DFT results

[r2SCAN meta-GGA] PdRh4Ta5(101) slab (space group P4/mmm, #123), 5.6 Å thick: mean distance to the nearest neighbour = 2.647 Å, distance between the film's outermost nuclei = 5.561 Å, shortest distance between two atoms = 2.594 Å
[r2SCAN meta-GGA] In4CuPt2(11-20) slab (space group R-3m, #166), 8.6 Å thick: mean distance to the nearest neighbour = 2.643 Å, distance between the film's outermost nuclei = 6.709 Å, shortest distance between two atoms = 2.569 Å
[DFT (PBEsol)] Al3Mn4(101) slab (space group I4/mmm, #139), 8.4 Å thick: mean distance to the nearest neighbour = 2.423 Å, distance between the film's outermost nuclei = 7.911 Å, shortest distance between two atoms = 2.335 Å
[rev-vdW-DF2] MoWS3Se (space group Pm, #6), atomically thin sheet, 1-layer-thick film: mean distance to the nearest neighbour = 2.428 Å, height between the outermost atoms = 3.301 Å, lattice constant a = 3.202 Å, lattice constant b = 5.537 Å
[r2SCAN meta-GGA] SC16 GaAs(001) slab, 6.9 Å thick: mean distance to the nearest neighbour = 2.423 Å, distance between the film's outermost nuclei = 6.242 Å, shortest distance between two atoms = 2.407 Å
[HSE06 hybrid DFT] MgCu2SiSSe3 (space group Cm), (010) surface, 7.9 Å film: mean distance to the nearest neighbour = 2.268 Å, distance between the film's outermost nuclei = 8.204 Å, shortest distance between two atoms = 2.164 Å
[r2SCAN meta-GGA] IrSr2Ge(010) slab (space group Amm2, #38), 11.8 Å thick: mean distance to the nearest neighbour = 2.756 Å, distance between the film's outermost nuclei = 9.621 Å, shortest distance between two atoms = 2.387 Å
[DFT (PBEsol)] Ir8Mo, slab model of the (100) surface, around 8 Å thick, {110} surface in the parent cubic setting, substitutional Co on the outermost Ir sites: mean distance to the nearest neighbour = 2.490 Å, height between the outermost atoms = 6.275 Å, distance from a replaced site to the nearest atom of the rest of the film = 2.433 Å
[r2SCAN meta-GGA] Mo3W(110) slab (space group Fm-3m, #225), 8.9 Å thick: mean distance to the nearest neighbour = 2.656 Å, distance between the film's outermost nuclei = 6.583 Å, shortest distance between two atoms = 2.629 Å
[DFT (PBEsol)] ZnBaGe, slab model of the (11-20) surface, thickness of about 9 Å, with substitution of the outermost Ba by Sr: mean distance to the nearest neighbour = 2.706 Å, height between the outermost atoms = 6.548 Å, distance from a replaced site to the nearest atom of the rest of the film = 3.275 Å
[DFT (PBEsol)] Hf3Si2, (101) film, about 8 Å thick, with Ta for the outermost Hf: mean distance to the nearest neighbour = 2.583 Å, height between the outermost atoms = 7.171 Å, distance from a replaced site to the nearest atom of the rest of the film = 2.511 Å
[HSE06 hybrid DFT] wurtzite MgS(11-20) slab (space group P6_3mc, #186), 6.0 Å thick: mean distance to the nearest neighbour = 2.384 Å, distance between the film's outermost nuclei = 4.182 Å, shortest distance between two atoms = 2.358 Å
[DFT (PBEsol)] InPt2Np2(100) slab (space group P4/mbm, #127), 3.8 Å thick (remark: not the ground state): mean distance to the nearest neighbour = 2.741 Å, distance between the film's outermost nuclei = 2.179 Å, shortest distance between two atoms = 2.726 Å
[DFT (PBEsol)] Ni4GeSi(100) slab (space group Pmn2_1, #31), 5.6 Å thick: mean distance to the nearest neighbour = 2.314 Å, distance between the film's outermost nuclei = 4.128 Å, shortest distance between two atoms = 2.244 Å
[DFT (PBEsol)] Ga3FeMg2(10-10) slab (space group P6_3/mmc, #194), 4.5 Å thick: mean distance to the nearest neighbour = 2.638 Å, distance between the film's outermost nuclei = 3.219 Å, shortest distance between two atoms = 2.517 Å
[r2SCAN meta-GGA] Bi2Hg(10-11) slab (space group P-3m1, #164), 9.4 Å thick: mean distance to the nearest neighbour = 2.992 Å, distance between the film's outermost nuclei = 8.628 Å, shortest distance between two atoms = 2.971 Å
[DFT (PBEsol)] FeNbP(010) slab (space group Pnma, #62), 5.3 Å thick: mean distance to the nearest neighbour = 2.311 Å, distance between the film's outermost nuclei = 3.740 Å, shortest distance between two atoms = 2.166 Å
[HSE06 hybrid DFT] ZnBe2Se3(010) slab (space group Cc, #9), 5.6 Å thick: mean distance to the nearest neighbour = 2.203 Å, distance between the film's outermost nuclei = 3.892 Å, shortest distance between two atoms = 2.137 Å
[r2SCAN meta-GGA] Co3Ti(0001) slab (space group P6_3/mmc, #194), 10.3 Å thick (remark: doubtful): mean distance to the nearest neighbour = 2.468 Å, distance between the film's outermost nuclei = 8.427 Å, shortest distance between two atoms = 2.411 Å
[r2SCAN meta-GGA] Ta2NbWC4 (space group R3m), (11-20) surface, 4.7 Å film: mean distance to the nearest neighbour = 2.136 Å, distance between the film's outermost nuclei = 3.184 Å, shortest distance between two atoms = 2.069 Å
[r2SCAN meta-GGA] AlGa2Au3(001) slab (space group Pmmn, #59), 15.7 Å thick: mean distance to the nearest neighbour = 2.574 Å, distance between the film's outermost nuclei = 13.77 Å, shortest distance between two atoms = 2.468 Å
[r2SCAN meta-GGA] Al6Cu5Rh(010) slab (space group Cmmm, #65), 18.9 Å thick: mean distance to the nearest neighbour = 2.533 Å, distance between the film's outermost nuclei = 17.02 Å, shortest distance between two atoms = 2.505 Å
[r2SCAN meta-GGA] AlB2-type ZrB2(10-11) slab, 12.9 Å thick: mean distance to the nearest neighbour = 2.032 Å, distance between the film's outermost nuclei = 11.29 Å, shortest distance between two atoms = 1.775 Å
[DFT (PBEsol)] PtAu3, (11-20) film, about 7 Å thick ({110} on the underlying cubic axes), with Li for the outermost Au: mean distance to the nearest neighbour = 2.635 Å, height between the outermost atoms = 5.397 Å, distance from a replaced site to the nearest atom of the rest of the film = 2.613 Å
[r2SCAN meta-GGA] Ta4NbMo5 (space group P4/mmm), (110) surface, 9.0 Å film: mean distance to the nearest neighbour = 2.726 Å, distance between the film's outermost nuclei = 6.777 Å, shortest distance between two atoms = 2.697 Å
[DFT (PBEsol)] Al2ZnBa2(010) slab (space group Immm, #71), 13.7 Å thick: mean distance to the nearest neighbour = 2.885 Å, distance between the film's outermost nuclei = 12.44 Å, shortest distance between two atoms = 2.535 Å
[r2SCAN meta-GGA] CoNbHfSi2(010) slab (space group C2/m, #12), 3.8 Å thick: mean distance to the nearest neighbour = 2.390 Å, distance between the film's outermost nuclei = 2.445 Å, shortest distance between two atoms = 2.266 Å
[r2SCAN meta-GGA] ZnNi2Co(100) slab (space group I4/mmm, #139), 3.5 Å thick: mean distance to the nearest neighbour = 2.402 Å, distance between the film's outermost nuclei = 2.245 Å, shortest distance between two atoms = 2.371 Å
[DFT (PBEsol)] Rb2TeO2F4, slab model of the (110) surface, approximately 10 Å in thickness, {10-10}-oriented in the parent hexagonal frame, potassium in place of the outermost rubidium: mean distance to the nearest neighbour = 2.101 Å, height between the outermost atoms = 8.482 Å, distance from a replaced site to the nearest atom of the rest of the film = 2.704 Å
[DFT (PBEsol)] RhFe2Zr3, slab model of the (110) surface, around 9 Å thick, {110} surface in the parent cubic setting, substitutional Co on the outermost Fe sites: mean distance to the nearest neighbour = 2.609 Å, height between the outermost atoms = 6.901 Å, distance from a replaced site to the nearest atom of the rest of the film = 2.466 Å
[r2SCAN+rVV10] Ag2WSe4 (space group I-42m), sheet, 2 layers: mean distance to the nearest neighbour = 2.437 Å, height between the outermost atoms = 8.205 Å, mean spacing of the layers = 5.220 Å
[DFT (PBEsol)] SrLaZn2Si2, (11-20) film, about 8 Å thick (on the ordered crystal's own axes), with Ce for the outermost La: mean distance to the nearest neighbour = 2.639 Å, height between the outermost atoms = 6.486 Å, distance from a replaced site to the nearest atom of the rest of the film = 2.993 Å